Simulation summary

Within optB88-vdW//rev-vdW-DF2, the reaction CoCp(CO)2* → Co(cyclo[CCHCHCHCH])(CO)2* + H* on Si-terminated CoSi2(111) precovered with 6.1 Co per nm² (1.49 nm² cell) (remark: the same calculation in rev-vdW-DF2 missed its lab check on clean surfaces' barriers) is found to have a transition-state level on the energy profile, with the gas-phase reactant as zero of -2.31 eV and a ΔETS relative to the clean surface (gas-phase reference for both) of -1.94 eV.

Nb on Hf's site next to interstitial N in monoclinic HfO2 (P21/c) (charge -1, spin 1/2, about C1 symmetry, nucleus: Nb with 7 O at 2.00 to 2.33 Å and 1 N at 2.10 Å, part of the defect and with the most spin) was studied in hybrid DFT (HSE06) (remark: transition-metal guests' couplings missed their lab check; this charge is never the stable one; much of the isotropic part may be the PAW potential's error; the PAW potential put a test molecule's isotropic part far off; the orbital term is left out, and may be large), where its ⁹³Nb isotropic hyperfine coupling constant equals -264 MHz.

Within DFT (r2SCAN), Mg substituting for Al at the Al core of a 30° Shockley partial in cubic aluminium antimonide (AlSb) (F-43m, no. 216) (Burgers vector 1/6⟨112⟩, line along ⟨110⟩, glide plane (111), core structure: glide set, with its core atoms paired along the line, one defect per 17.5 Å of line) (remark: this method missed its lab check in Si; includes the potential of a charged line, which depends on the cell) is found to have a defect–dislocation interaction energy, attraction counted as positive, Fermi energy 0.14 eV above the valence band edge of 0.81 eV and a defect–dislocation interaction energy, attraction counted as positive, Fermi energy 1 eV above the valence band edge of 0.14 eV.

A C atom (in C2H6InO; bonded to 3 H and C) of the adsorbed product of the step O-InEt2* + H2O → O-InEt(OH)* + C2H6 (earlier: InEt3 binds at O-H and loses Et as C2H6) on hydroxylated (0001) slab of wurtzite ZnO (bridging OH: 5.6 nm⁻²) (coverage 0.92 per nm²) was studied in PBEsol ΔSCF on r2SCAN+rVV10 geometries (remark: its lab check passed, but had no case like this; the slab has an unscreened polarization field; the slab's own field lowers the top's lines by roughly 0.2 eV against the substrate's; the product may have lower forms), where its EB(C 1s) (adsorbate-free surface E_vac = 0, calibrated to one experimental line) equals 288.74 eV.

Within hybrid DFT (HSE06), an O vacancy neighboring F substituting for O (V_O–F_O) in wurtzite beryllium monoxide (in its lowest form at each charge) (remark: not checked against measurements) is found to have a P_min (q = 0), lowest principal value of the elastic dipole tensor Pij (P > 0 for expansion) of -2.9 eV, an intermediate principal elastic dipole component, charge 0 (sign convention: positive = expansive) of 0.0 eV and an elastic dipole tensor, max. principal value (q = 0, > 0 for expansion) of 10.3 eV.

Within DFT (r2SCAN), Mo at the Rh(111)/TaN(0001) coincidence interface with Ta-terminated WC-type TaN (one solute atom per 1.00 nm², matched at 16:13 surface cells, rotated by 13.9°, TaN strained by 1.5% and 1.5%) (remark: not checked against measurements; an idealized interface, with no sites tried inside the TaN; the host has moments that may be an artifact; the conductor would break within itself first) is found to have a free-surface segregation energy, solute on the TaN fracture surface, referenced to a substitutional site in bulk rhodium (negative if bound) of 1.76 eV.

F substituting for O (F_O) in C-type yttrium sesquioxide (net spin 0 μB at charge +1 and 1 μB at charge 0) was studied in DFT (r2SCAN) (remark: the host also self-traps holes; such barriers missed their lab check, and real ones can be far lower), where its classical hole trapping barrier from configuration-coordinate potential energy curves, defect charge 0 before capture equals 1.95 eV.

Within ωB97M-V/C-PCM//B3LYP-D4, the aqueous cleavage of the Sn-O bond of Sn(OH)3-OZn(OH)(H2O)2 (a cluster model of an oxide of In, Ga, Zn or Sn, such as IGZO or ITO) by H2O2 (keeping its O-O bond) (3 further explicit waters, etchant at 1 mol/L, a path on which the metal first binds the new group) (remark: this method missed its lab check; includes the metal's uptake of water; the metal may hold too few waters; forms with a further bridge, which can be much lower, were left out) is found to have a G(reactant complex) − G(separated reactants) at 25 °C of -113.9 kJ/mol, an activation free energy from the separated reactants to the first transition state (Sn–O bond formation) at 25 °C of -77.2 kJ/mol, a G(first intermediate) − G(separated reactants) at 25 °C (intermediate with the bond intact and a new non-water group on the metal) of -103.5 kJ/mol, a ΔG(TS2, 2 H transfers) vs. separated reactants at 25 °C of -81.4 kJ/mol, a G_rel of intermediate 2 after coordination of a new non-water ligand to the metal and before bond cleavage (25 °C, reference: separated reactants) of -114.6 kJ/mol and a Gibbs free energy of TS3 (Sn-O bond cleavage) relative to the separated reactants at 25 °C of -66.0 kJ/mol.

Within r2SCAN with half a core hole, an O atom (of a hydroxyl; neighbours Zn at 2.02 Å (which has 4 O), Zn at 2.08 Å (4 O), In at 2.46 Å (5 O); H at 0.989 Å; 0.99 Å from the defect) at interstitial H (charge +1; as a hydroxyl; nearest metals Zn at 2.2 Å, Zn at 2.4 Å, Ga at 2.4 Å, In at 2.7 Å and Zn at 2.8 Å) in amorphous In-Ga-Zn oxide (In:Ga:Zn = 1:3:6) (1 eV broadening, energy scale calibrated to ZnO's measured peak) (remark: not checked against measurements; a learned potential made the glass) is found to have an O K-edge XANES peak height (absolute cross section, peak 1 of 2) of 1.34 Mb and an O K-edge absorption cross section at the 2nd of 2 peaks of 0.47 Mb.

Within RPBE//r2SCAN+rVV10, the reaction Ga(CH3)3(g) → Ga(CH3)2* + CH3* (dissociative adsorption) at the two atoms of one dimer (bare As and bare As) on clean AlAs(001)-c(4×4)β surface (the dimer is the middle one of its block, 1.28 nm² cell) (remark: not checked against measurements) is found to have a reactant adsorption energy (negative if bound) of 0.18 eV and an overall reaction energy, from the separated reactants to the product of 0.06 eV.

Within r2SCAN ΔSCF on r2SCAN+rVV10 geometries, an F atom (bonded to C; one of 6 alike) of intact adsorbed hexafluoroacetylacetone (enol) on amorphous Si2N2O with 1.7 NH2, 3.4 OH and 3.4 NH per nm² (coverage 0.85 per nm²) (remark: its lab check passed, but had no case like this; one small patch, and a learned potential made the glass; the surface is metastable, as it has a lower form; at best metastable, as a reacted form is lower) is found to have an EB(F 1s) (adsorbate-free surface E_vac = 0, calibrated to one experimental line) of 693.22 eV.

A Zn atom (bonded to 4 O at 1.98 to 2.02 Å) in amorphous In-Zn oxide (In:Zn = 2:1) (defect-free, quenched sample 6) was studied in r2SCAN with semicore states (remark: such values missed their lab check; a learned potential made the glass), where its ⁶⁷Zn C_Q equals 21.8 MHz.

Within optB88-vdW//rev-vdW-DF2, the reaction Ru(cymene)(chd)* → Ru(cyclo[CH2CHCHCHCHCH])(cymene)* + H* on Ru(0001) precovered with 7.5 O per nm² (1.59 nm² cell, chd: 1,3-cyclohexadiene, cymene: p-cymene) (remark: the same calculation in rev-vdW-DF2 missed its lab check on clean surfaces' barriers; any barrier to entering the layer is left out) is found to have a transition-state level on the energy profile, with the gas-phase reactant as zero of -0.85 eV.

Within DD-RSH-CAM, Sr on Al's site in YAl3N4 (Cm) (an ordered alloy, on the 2a site with 4 N neighbours at a mean 1.96 Å) is found to have a nearest-neighbour Sr–N distance, charge state +1 of 2.34 Å, a Sr off-site displacement, q = +1 of 0.32 Å, a nearest-neighbour Sr–N distance, charge state 0 of 2.37 Å, a Sr off-site displacement, q = 0 of 0.28 Å, a nearest-neighbour Sr–N distance, charge state -1 of 2.39 Å and a Sr off-site displacement, q = -1 of 0.05 Å.

Within r2SCAN ΔSCF on r2SCAN+rVV10 geometries, an N atom (bonded to 2 C and Hf, and to Ga of the surface; one of 2 alike) of intact adsorbed Hf(NMe2)4 on bare GaAs (110) substrate (coverage 0.74 per nm²) (remark: its lab check passed, but had no case like this) is found to have an EB(N 1s) (adsorbate-free surface E_vac = 0, calibrated to one experimental line) of 403.73 eV.

Bi diffusing by the vacancy mechanism in orthorhombic titanium disilicide (TiSi2) (Fddd, no. 70) (on Si's site, paired with a vacancy of Si, axes a < b < c) was studied in optB86b-vdW on r2SCAN geometries (remark: not checked against measurements), where its impurity–vacancy binding energy (positive if attractive) equals 0.75 eV.

the aqueous oxidation of the Si-H bond of Si-H on the dimer of a nine-atom cage cut from Si(100) and capped with H (a cluster model of silicon) by H2O2 with NH3 (3 further explicit waters, etchant at 1 mol/L, its parts already together, multistep oxidation) was studied in PBE0-D3(BJ)/SMD//B3LYP-D4 (remark: this method missed its lab check), where its G(reactant complex) − G(separated reactants) at 25 °C equals 29.0 kJ/mol, its activation free energy from the separated reactants to the first transition state (Si–O bond formation) at 25 °C equals 68.0 kJ/mol, its ΔG(INT) vs. separated reactants (adduct, 25 °C) equals 56.8 kJ/mol, its ΔG(isolated reactants → TS2) at 25 °C (H-O forms while Si-H and O-O break in TS2) equals 97.5 kJ/mol and its relative Gibbs energy of the post-reaction complex (25 °C, separated reactants as zero) equals -381.8 kJ/mol.

Within r2SCAN+rVV10, a freestanding (100)-oriented tetragonal Hf0.5Zr0.5O2 (P42/nmc) thin film with a thickness of 8 cation layers (indexed on a 3.6 × 3.6 × 5.2 Å cell, Hf and Zr in alternate planes, 1×2 cell, bare) (remark: not checked against measurements; it may have no barrier to the lower form; only metastable) is found to have an interplanar spacing of cation planes 1 and 2, indexed from the surface with the higher vacuum energy level of 1.474 Å, an interplanar spacing of cation planes 2 and 3, indexed from the surface with the higher vacuum energy level of 2.001 Å, an interplanar spacing of cation planes 3 and 4, indexed from the surface with the higher vacuum energy level of 1.678 Å, an interplanar spacing of cation planes 4 and 5, indexed from the surface with the higher vacuum energy level of 1.930 Å, an interplanar spacing of cation planes 5 and 6, indexed from the surface with the higher vacuum energy level of 1.625 Å and an interplanar spacing of cation planes 6 and 7, indexed from the surface with the higher vacuum energy level of 2.130 Å.

Within DFT (PBEsol), the [1-210] step (for a miscut toward (10-10)) on the (10-11) surface of hexagonal cobalt metal (Co) (P6_3/mmc, no. 194) (unreconstructed, terrace ending in a close pair of planes, one layer high, from the vicinal (20-21) surface with terraces 8.0 Å wide, second lowest-energy edge termination in PBEsol, whose least coordinated atom is Co with 6 neighbours) is found to have an E_step(unrelaxed) − E_step(relaxed) per step period of 90 meV, a number of extra broken bonds per step period relative to the terraces (2.92 Å cutoff) of 2.56, a period along the step edge of 2.45 Å and a height difference between adjacent terraces of 1.87 Å.

Within DFT (r2SCAN), an O atom (bonded to 2 In and 1 Ga; 3.54 Å from the defect) at interstitial H (charge -1; as a hydroxyl; nearest metals In at 2.6 Å, In at 2.6 Å, In at 2.7 Å, In at 2.8 Å and In at 3.1 Å) in a-In–Ga–Zn–O with cation ratio In:Ga:Zn = 10:1:1 (remark: such values missed their lab check; a learned potential made the glass; it may ionize in a larger cell; metals trap two of the electrons, and in HSE06 such forms are almost never as stable as charge +1) is found to have a ¹⁷O quadrupolar coupling constant C_Q of 3.43 MHz and a quadrupole asymmetry parameter η of 0.88.

Within RPBE//rev-vdW-DF2, the reaction SiH2I2* → SiHI2* + H* on Ni/Si-terminated NiSi(111) precovered with 5.2 I per nm² (1.16 nm² cell) (remark: it may split as it lands; the layer rearranges into a higher form than its reference, and a lower one may exist; the reactant is unbound in this method, so this means little) is found to have an energy barrier for the surface reaction from the adsorbed initial state of 1.68 eV.

An isolated 1.14 nm thick (10-10) slab of trigonal Al3Cu2 (P-3m1, no. 164) (10 atomic layers, both faces Al-terminated) was studied in DFT (r2SCAN), where its geometry-optimised interlayer separation (layers 1 and 2 from the top) equals 1.196 Å, its geometry-optimised interlayer separation (layers 2 and 3 from the top) equals 1.216 Å and its geometry-optimised interlayer separation (layers 3 and 4 from the top) equals 1.205 Å.

the gas-phase reaction WO2(CH3O)Cl + CH3OH → WO2(CH3O)2 + HCl was studied in CCSD(T)//ωB97X-D3(BJ) (remark: the same calculation in ωB97M-V missed its lab check on activation energies; its basis overbinds saddles with such heavy atoms, so the barrier is probably too low), where its ΔH‡(298 K) relative to separated reactants on the singlet surface equals 15.3 kJ/mol.

Within hybrid DFT (HSE06), N substituting for O near the a-HfO2/a-InGaZn4O7 interface (1.7 Å into the amorphous HfO2 from interface 2, at a site bonded to 3 Hf, Fermi level at the VBM of amorphous InGaZn4O7, against N2 molecules and O2 molecules) (remark: one site in one model; not checked against measurements) is found to have an E_f (q = +1) of 2.69 eV and an E_f (q = 0) of 5.28 eV.

The band of the Hf-N stretch of NH2 bonded to Hf (one mode per cell) at the reacting site before the step N-Hf(NH2)(NEtMe)2* + NH3 → N-Hf(NH2)2(NEtMe)* + HNEtMe (earlier: Hf(NEtMe)4 binds at N-H and loses NEtMe as HNEtMe, then NH3 replaces the grafted group's NEtMe with NH2, releasing HNEtMe) on (0001) face of beta-Si3N4 carrying 6.0 NH2 sites and 6.0 NH sites per nm² (1.5 nm² cell) was studied in DFT (PBEsol) (remark: such values missed their lab check in r2SCAN+rVV10; less sure, as it couples to atoms that were held), where its harmonic vibrational wavenumber ν̃ equals 520 cm⁻¹.

The band of the symmetric W-F stretch of F bonded to Mo and W (one mode per cell) at the reacting site after the step WF5* → WF4* + F* (earlier: WF6 dissociates at its bond to F) on Mo(110) (clean) (1.1 nm² cell) was studied in r2SCAN+rVV10 (remark: such values missed their lab check in r2SCAN+rVV10; other bonds also changed, which the equation doesn't show; the product may have lower forms), where its harmonic vibrational wavenumber ν̃ equals 525 cm⁻¹.

the aqueous cleavage of the Si-N bond of Si(NH2)2(OH)-NH2 (a cluster model of silicon nitride) by HO2⁻ (keeping its O-O bond) (3 further explicit waters, etchant at 1 mol/L, an alternative to the lowest path found, associative path) was studied in ωB97M-V/SMD//B3LYP-D4 (remark: this method missed its lab check; ωB97M-V's Si-N barriers are far below those from measured etch rates), where its activation free energy at 25 °C (largest rise from the reactants or any earlier minimum) equals 39.0 kJ/mol.

Within rev-vdW-DF2, Rh(hfac)(CO)2 adsorbed on Rh(111) precovered with 0.6 hfac per nm² (1.57 nm² cell, hfac: hexafluoroacetylacetonate) is found to have a shortest bond from adsorbate Rh to surface Rh of 2.49 Å, a d_min(C–Rh), adsorbate C to surface Rh of 1.97 Å, a d_min(O–Rh), adsorbate O to surface Rh of 2.31 Å, a longest Rh–C bond in the adsorbed species of 2.04 Å, a longest C–O bond in the adsorbed species of 1.35 Å and a longest Rh–O bond in the adsorbed species of 2.13 Å.

cation-codoped polar orthorhombic HfO2 containing Si (6.25% of cation sites) and Ti (6.25% of cation sites) (stress-free, one quasi-random Hf28Si2Ti2O64 cell, uniform polarization reversal with oxygen crossing the cation planes, through Pbcm) was studied in DFT (PBEsol) (remark: the same calculation in r2SCAN+rVV10 missed its lab check; the polar phase is strongly distorted; real films switch at far lower fields), where its homogeneous-switching coercive field from the path's steepest slope, forward equals 24.1 MV/cm and its theoretical intrinsic coercivity from the steepest slope of the polarization-reversal path, backward equals 22.3 MV/cm.

germanium Ge-Ge bond oxidation (aqueous, oxidizer H2O2, cluster model GeH2(GeH3)-GeH3) (4 further explicit waters, etchant at 1 mol/L, one-step oxidation) was studied in ωB97M-V/SMD//B3LYP-D4 (remark: this method missed its lab check; ωB97M-V's barriers for Ge and SiGe are far above those from measured etch rates), where its activation free energy at 25 °C (largest rise from the reactants or any earlier minimum) equals 166.3 kJ/mol, its lg(k/s⁻¹) per bond from Eyring theory at 25 °C and c(etchant) = 1 mol/L equals -16.3 and its common logarithm of the per-bond second-order rate constant k2 in L mol⁻¹ s⁻¹ (Eyring theory, 25 °C, infinite dilution) equals -16.3.

Within DFT (r2SCAN), a H interstitial neighboring an O vacancy (H_i–V_O) in rutile germanium(IV) oxide (charge +1, C2v symmetry) (remark: the H fills the vacancy) is found to have an average H–Ge bond length over 2 bonds to the defect H of 1.846 Å and a total spin magnetic moment of 0 Bohr magnetons.

AlH3Cl(a) → AlH2Cl(a) + H(a) on RuAl(110)-Al/Ru was studied in rev-vdW-DF2 (remark: this method missed its lab check), where its energy barrier for the surface reaction from the adsorbed initial state equals 0.02 eV.